First-principles data

compound	space group	functional	onset of strong absorption (10 per μm) [eV]	reflectance at 589 nm [%]	refractive index at 589 nm	extinction coefficient at 589 nm	refractive index at 193 nm	extinction coefficient at 193 nm
MgLiCuGeSTe3	P1	evGW@r2SCAN	2.229	28.65	3.268	0.324	2.439	1.827
CdHg3Zn3Se7	R3m	r2SCAN meta-GGA	2.115	26.14	3.013	0.462	1.774	1.705